| formula | space group | case | functional | remark | result |
|---|---|---|---|---|---|
| Cu2GeO3 | Cm, no. 8 | temperature: 300 | Boltzmann equation in PET-MAD, on a structure that the potential relaxed and DFT didn't | - | Tr(κL)/3 at 300 K (BTE, ML interatomic potential) 6.23 W/(m K); highest principal lattice thermal conductivity at 300 K from the Peierls–Boltzmann equation with a machine-learned force field 8.70 W/(m K); phonon thermal conductivity κph in the direction where it is lowest, from the Boltzmann equation with an ML potential at 300 K 4.87 W/(m K); κL,max/κL,min at 300 K (MLIP, BTE) 1.79; directionally averaged lattice thermal conductivity κL of the isotopically pure crystal at 300 K from the phonon BTE with an ML potential 6.34 W/(m K); average phonon linewidth-to-frequency ratio at 300 K from the Boltzmann transport equation with a machine-learned interatomic potential 1.90 % |
| Mn2In2O7 | Fd-3m, no. 227 | temperature: 300, grain: 50 | Boltzmann equation in PET-OMat, on a structure that the potential relaxed and DFT didn't | - | Tr(κL)/3 at 300 K (BTE, ML interatomic potential) 3.18 W/(m K); highest principal lattice thermal conductivity at 300 K from the Peierls–Boltzmann equation with a machine-learned force field 3.18 W/(m K); phonon thermal conductivity κph in the direction where it is lowest, from the Boltzmann equation with an ML potential at 300 K 3.18 W/(m K); κL,max/κL,min at 300 K (MLIP, BTE) 1.00; directionally averaged lattice thermal conductivity κL of the isotopically pure crystal at 300 K from the phonon BTE with an ML potential 3.18 W/(m K); average phonon linewidth-to-frequency ratio at 300 K from the Boltzmann transport equation with a machine-learned interatomic potential 4.21 % |
| LaAlB2O6 | R-3, no. 148 | temperature: 300 | Boltzmann equation in PET-MAD, on a structure that the potential relaxed and DFT didn't | - | Tr(κL)/3 at 300 K (BTE, ML interatomic potential) 2.86 W/(m K); highest principal lattice thermal conductivity at 300 K from the Peierls–Boltzmann equation with a machine-learned force field 3.27 W/(m K); phonon thermal conductivity κph in the direction where it is lowest, from the Boltzmann equation with an ML potential at 300 K 2.05 W/(m K); κL,max/κL,min at 300 K (MLIP, BTE) 1.60; directionally averaged lattice thermal conductivity κL of the isotopically pure crystal at 300 K from the phonon BTE with an ML potential 2.90 W/(m K); average phonon linewidth-to-frequency ratio at 300 K from the Boltzmann transport equation with a machine-learned interatomic potential 4.40 % |
| UVO5 | Pbcm, no. 57 | temperature: 300 | Boltzmann equation in PET-OMat, on a structure that the potential relaxed and DFT didn't | - | Tr(κL)/3 at 300 K (BTE, ML interatomic potential) 2.36 W/(m K); highest principal lattice thermal conductivity at 300 K from the Peierls–Boltzmann equation with a machine-learned force field 2.73 W/(m K); phonon thermal conductivity κph in the direction where it is lowest, from the Boltzmann equation with an ML potential at 300 K 1.91 W/(m K); κL,max/κL,min at 300 K (MLIP, BTE) 1.43; directionally averaged lattice thermal conductivity κL of the isotopically pure crystal at 300 K from the phonon BTE with an ML potential 2.37 W/(m K); average phonon linewidth-to-frequency ratio at 300 K from the Boltzmann transport equation with a machine-learned interatomic potential 6.02 % |
| Mg4NiO5 | R-3m, no. 166 | temperature: 300 | Boltzmann equation in PET-OMat, on a structure that the potential relaxed and DFT didn't | without scattering by spins | Tr(κL)/3 at 300 K (BTE, ML interatomic potential) 19.34 W/(m K); highest principal lattice thermal conductivity at 300 K from the Peierls–Boltzmann equation with a machine-learned force field 22.71 W/(m K); phonon thermal conductivity κph in the direction where it is lowest, from the Boltzmann equation with an ML potential at 300 K 12.59 W/(m K); κL,max/κL,min at 300 K (MLIP, BTE) 1.80; directionally averaged lattice thermal conductivity κL of the isotopically pure crystal at 300 K from the phonon BTE with an ML potential 20.73 W/(m K); κph(300 K) along a from Boltzmann transport with a machine-learned force field 22.71 W/(m K) |
| LiScSn3O8 | P63mc, no. 186 | temperature: 300 | Boltzmann equation in PET-MAD, on a structure that the potential relaxed and DFT didn't | - | Tr(κL)/3 at 300 K (BTE, ML interatomic potential) 13.35 W/(m K); highest principal lattice thermal conductivity at 300 K from the Peierls–Boltzmann equation with a machine-learned force field 15.27 W/(m K); phonon thermal conductivity κph in the direction where it is lowest, from the Boltzmann equation with an ML potential at 300 K 9.52 W/(m K); κL,max/κL,min at 300 K (MLIP, BTE) 1.60; directionally averaged lattice thermal conductivity κL of the isotopically pure crystal at 300 K from the phonon BTE with an ML potential 13.76 W/(m K); average phonon linewidth-to-frequency ratio at 300 K from the Boltzmann transport equation with a machine-learned interatomic potential 1.06 % |
| InAlSiO4 | R3c, no. 161 | temperature: 300 | Boltzmann equation in PET-MAD, on a structure that the potential relaxed and DFT didn't | - | Tr(κL)/3 at 300 K (BTE, ML interatomic potential) 1.90 W/(m K); highest principal lattice thermal conductivity at 300 K from the Peierls–Boltzmann equation with a machine-learned force field 1.98 W/(m K); phonon thermal conductivity κph in the direction where it is lowest, from the Boltzmann equation with an ML potential at 300 K 1.86 W/(m K); κL,max/κL,min at 300 K (MLIP, BTE) 1.06; directionally averaged lattice thermal conductivity κL of the isotopically pure crystal at 300 K from the phonon BTE with an ML potential 1.90 W/(m K); average phonon linewidth-to-frequency ratio at 300 K from the Boltzmann transport equation with a machine-learned interatomic potential 2.86 % |
| SrV2O3 | P-3m1, no. 164 | temperature: 300 | Boltzmann equation in PET-OMat, on a structure that the potential relaxed and DFT didn't | - | Tr(κL)/3 at 300 K (BTE, ML interatomic potential) 10.18 W/(m K); highest principal lattice thermal conductivity at 300 K from the Peierls–Boltzmann equation with a machine-learned force field 11.02 W/(m K); phonon thermal conductivity κph in the direction where it is lowest, from the Boltzmann equation with an ML potential at 300 K 8.49 W/(m K); κL,max/κL,min at 300 K (MLIP, BTE) 1.30; directionally averaged lattice thermal conductivity κL of the isotopically pure crystal at 300 K from the phonon BTE with an ML potential 10.21 W/(m K); average phonon linewidth-to-frequency ratio at 300 K from the Boltzmann transport equation with a machine-learned interatomic potential 1.72 % |